Simulation summary

Formula	System	Theory	Remark	Core-level W 4f7/2 binding energy (from the Fermi level, calibrated to one measured line) [eV]	Core-level W 4f7/2 binding-energy shift (relative to the substrate's own line) [eV]	Initial-state part of the W 4f7/2 shift (relative to the substrate's own line) [eV]	Final-state (screening) part of the W 4f7/2 shift (relative to the substrate's own line) [eV]
clean W(110)	surface W atom (bonded to 10 W, and to B of the adsorbate; level with the adsorbate-free surface's top heavy atom) beside the adsorbed product of the step B2H6 → H* + B2H5* (B2H6 dissociates at its B-H bond), surface coverage 0.88 nm⁻²	r2SCAN ΔSCF on r2SCAN+rVV10 geometries	its lab check passed, but had no case like this; the product may have lower forms	31.14	-0.25	-0.11	-0.14